Simulation summary

the (110) NiCoFe2 surface (space group P4/mmm, #123) (thickness t = 6.1 Å) was studied in GGA-PBEsol, where its work function equals 4.92 eV.
Within GGA-PBEsol, silicon on the indium site in InAgS2 (space group P3m1, #156) (substituted fraction x = 1/9) is found to have a lattice constant a of 4.074 Å, a lattice constant c of 6.622 Å, a mean distance from the doped site to its 4 nearest neighbours of 2.196 Å and a change in volume per atom of -1.326 %.
the (111) antifluorite Mg2Ge surface (space group Fm-3m, #225) (thickness t = 14.8 Å) was studied in PET-MAD-S 1.6+D3(BJ) (machine-learned potential), where its surface energy equals 0.87 J/m².
MoNbS4 (space group Cm, #8) was studied in PBE+D3(BJ), where its mean spacing of the layers equals 5.834 Å.
Within GGA-PBE, the (100) Pb6S5Se surface (space group C2/m, #12) (thickness t = 6.4 Å) is found to have a mean distance to the nearest neighbour of 2.689 Å, a distance between the film's outermost nuclei of 4.234 Å and a shortest distance between two atoms of 2.552 Å.
Within LDA, SnHfS2Se2 (space group Pm, #6) is found to have a bulk modulus of 35 GPa.
Within GGA-PBEsol, PbSnGe2 (space group Pmn21, #31) is found to have a volume of 29.9 Å³ per atom.
Within revPBE, InScGa2O6 (space group R3, #146) is found to have a mean electron mass of 0.31 electron masses.